Simulation summary

- rhombohedral MgBi₂Te₄ (R-3m): r²SCAN+rVV10 mass that the first step gives off as Te 20.1 %